Calculated properties

Formula	Space group	System	Method	Remark	net magnetic moment μ [μB per atom]
Ni₇Al	I4/mmm, #139	-	DFT-r2SCAN	-	0.5
HfMoO₄(110) slab	I4₁/amd, #141	thickness t = 3.5 Å	HISS	-	0.3
TiTaFeCo	F4̄3m, #216	-	r2SCAN+rVV10	-	0.5
K₂NiO₂	-	(110)-cut slab, ~11 Å thick, outermost Ni replaced by Co	DFT-r2SCAN	-	0.5
Ti₅Ni₄Pd₂Al	Imm2, #44	-	DFT-PBEsol	-	0.1
MnAg₃Se₄	I4̄2m, #121	-	DFT-HSE06	-	0.2
AgMnSe₂(112̄0) slab	R3m, #160	thickness t = 7.3 Å	DFT-PBEsol	not the ground state	1.0
FeCo₃Pd₃(100) slab	Imm2, #44	thickness t = 5.3 Å	DFT-r2SCAN	-	1.4
MoMn2Al	Fm-3m	-	DFT-r2SCAN	doubtful	1.3
Cu₂InFeSe₄(100) slab	I4̄2m, #121	thickness t = 5.6 Å	DFT-PBEsol	-	0.4
Cr₂Pd₄AgAu	I4/mmm, #139	-	HISS	doubtful: the cells may be in different spin or electronic states, so their differences needn't come from the stated change	1.0
RuFeIrSi(110) slab	F4̄3m, #216	thickness t = 4.2 Å	DFT-PBEsol	-	1.0
GdRu₂B₂(001) slab	Fddd, #70	thickness t = 4.9 Å	PBEsol+U+SOC	-	1.4
Rb₃CrF₆	Fm3̄m, #225	-	LDA+U	-	0.3
NiVO₄	C2/c, #15	-	PBEsol+SOC	-	0.2
mu-Ta₆Fe₇	-	-	DFT-r2SCAN	-	1.0
CrIr₃(0001) slab	P6₃/mmc, #194	thickness t = 4.3 Å	vdW-DF-C09	-	0.5
Mg₃MnO₄(100) slab	I4/mmm, #139	thickness t = 10.6 Å	DFT-HSE06	not the ground state	0.6
FeRhCu₂	I4̄m2, #119	-	OFR2	-	0.9
Fe₃Sn(111) slab	Pm3̄m, #221	thickness t = 8.6 Å	TM	-	1.8
Sc₂FePt	-	(110)-cut slab, film thickness ~11 Å	DFT-PBEsol	-	0.2
Rb₂AgVSe₄(100) slab	Fddd, #70	thickness t = 4.4 Å	r2SCAN+rVV10	-	0.2
Co₅NiGa₆(010) slab	Cmmm, #65	thickness t = 12.0 Å	DFT-r2SCAN	doubtful	0.2
FeNi₅	P4/mmm, #123	-	DFT (LDA)	-	0.9
V2IrTe6	C2/m	-	HSEsol	-	0.4
LaNiO₃(010) slab	C2/c, #15	thickness t = 10.9 Å	DFT-HSE06	-	0.2
MoCo₃Al₂(110) slab	P4/mmm, #123	thickness t = 3.9 Å	PBEsol+SOC	doubtful	0.2
α-cobalt(0001) slab	P6₃/mmc, #194	thickness t = 9.9 Å	DFT-HSE06	doubtful: the cells may be in different spin or electronic states, so their differences needn't come from the stated change	1.8
Fe₃Ni₅	R3m, #160	-	DFT-r2SCAN	-	1.5
Co₃Zn(112̄0) slab	R3̄m, #166	thickness t = 7.5 Å	HISS	doubtful: the cells may be in different spin or electronic states, so their differences needn't come from the stated change	1.4
trimanganese silicide	R3̄m, #166	-	DFT-r2SCAN	-	1.8
RuRhCoAl	P3m1, #156	-	r2SCAN+rVV10	-	0.7